Formula; Symmetry; System; Theory; Maximum displacement of a host atom from its unrelaxed position [Å]
MoZrPdSe₆; Cm; neutral B interstitial defect (Bᵢ), calculated in a cell of 27 atoms; r2SCAN+rVV10; 0.653